First-principles data

crystal	symmetry	system	method	result
KCdP	P6$_3$/mmc, No. 194	element: K	PBEsol, harmonic	lowest zone-centre optic phonon wavenumber calculated with PBEsol (negative when imaginary) 47 cm^-1; PBEsol maximum zone-center phonon frequency without the nonanalytic term 279 cm^-1; PBEsol frequency of the softest cell-doubling mode (negative values denote imaginary modes) 31 cm^-1; GGA-PBEsol frequency of the leading phonon instability (negative, 0 if absent) 0 cm^-1; maximum phonon frequency (PBEsol) 330 cm^-1; average phonon frequency (PBEsol) 141 cm^-1
Ba$_2$IrTaS$_6$	P$\bar{3}$m1, No. 164	element: Ba	PBEsol, harmonic	lowest zone-centre optic phonon wavenumber calculated with PBEsol (negative when imaginary) 43 cm^-1; PBEsol maximum zone-center phonon frequency without the nonanalytic term 392 cm^-1; PBEsol frequency of the softest cell-doubling mode (negative values denote imaginary modes) -42 cm^-1; GGA-PBEsol frequency of the leading phonon instability (negative, 0 if absent) -42 cm^-1; maximum phonon frequency (PBEsol) 392 cm^-1
MgMnAlH$_6$	F$\bar{4}$3m, No. 216	-	PBEsol, harmonic	lowest zone-centre optic phonon wavenumber calculated with PBEsol (negative when imaginary) 181 cm^-1; PBEsol maximum zone-center phonon frequency without the nonanalytic term 1948 cm^-1; PBEsol frequency of the softest cell-doubling mode (negative values denote imaginary modes) 134 cm^-1; GGA-PBEsol frequency of the leading phonon instability (negative, 0 if absent) 0 cm^-1; maximum phonon frequency (PBEsol) 1980 cm^-1; average phonon frequency (PBEsol) 807 cm^-1
BaMg$_5$Sb$_4$	I$\bar{4}$m2, No. 119	element: Ba	PBEsol, harmonic	lowest zone-centre optic phonon wavenumber calculated with PBEsol (negative when imaginary) 25 cm^-1; PBEsol maximum zone-center phonon frequency without the nonanalytic term 284 cm^-1; PBEsol frequency of the softest cell-doubling mode (negative values denote imaginary modes) 14 cm^-1; GGA-PBEsol frequency of the leading phonon instability (negative, 0 if absent) 0 cm^-1; maximum phonon frequency (PBEsol) 306 cm^-1; average phonon frequency (PBEsol) 148 cm^-1